Calculated properties

* ScCrW4 [Cm], at 6 GPa: PBEsol electronic density of states near the Fermi level (within about 0.2 eV) 0.692 states/eV per atom
* AlB4Fe3 [Pmmm]: LDA electronic density of states near the Fermi level (within about 0.2 eV) 0.647 states/eV per atom, electron spin polarization in an energy window around EF -34.11 %, highest spin magnetic moment among all atomic sites 0.980 Bohr magnetons
* S4Se2VZr2 [P3m1]: LDA electronic density of states near the Fermi level (within about 0.2 eV) 0.400 states/eV per atom, electron spin polarization in an energy window around EF -25.25 %, highest spin magnetic moment among all atomic sites 0.787 Bohr magnetons
* BiTl [I4/m]: r2SCAN electronic density of states near the Fermi level (within about 0.2 eV) 0.556 states/eV per atom
* Se4TaTi [C2/m], constrained to the HfTaSe4 lattice: MS-PBEl electronic density of states near the Fermi level (within about 0.2 eV) 0.472 states/eV per atom
* OSnZn3 [Pm-3m]: OFR2 electronic density of states near the Fermi level (within about 0.2 eV) 0.395 states/eV per atom
* SrRuFeP2 [I-4m2]: PBEsol electronic density of states near the Fermi level (within about 0.2 eV) 0.427 states/eV per atom
* CeLaCd3Pb3 [P-4m2], -1.2% biaxial strain in the (100) plane: rev-vdW-DF2 electronic density of states near the Fermi level (within about 0.2 eV) 1.270 states/eV per atom